Simulation summary

Crystal  Case  Functional  Remark  Shortest bond from adsorbate Mo to surface O [Å]  Shortest O-H···O hydrogen bond length, from surface H to acceptor O [Å]  Largest change in Mo-Cl bond length on adsorption [Å]  Largest change in Mo-O bond length on adsorption [Å]
MoO2Cl2 adsorbed on AlN(0001), with OH on three in four of the top Al atoms and H2O on the rest  coverage 1.00 per nm², intact  r2SCAN+rVV10  the slab has an unscreened polarization field; the surface is metastable, as it has a lower form  2.17  1.75  0.074  0.038